Calculations on silicon incorporated on the carbon sublattice in β-CdC2O4 (12.5% Si) with GW (G0W0@r2SCAN) (remark: doubtful: differences from other cells or methods may come from unequal k-meshes, smearings or other settings) yield a calculated widest gap near the Fermi level of 5.598 eV and a calculated gap between filled and empty levels of 5.598 eV.
With DFT-PBEsol, we obtain for Sn2ZnSr in P2_1/m, monoclinic an elastic Debye temperature of 221.2 K.
With TM, we obtain for a sheet of Sn3TiS7Se in Pm, monoclinic (2 layers) a calculated smallest direct gap of 0.855 eV.
Calculations on Au6Ag5In in Immm with PET-MAD-S 1.6 (machine-learned potential) yield a volume of 17.9 Å³ per atom.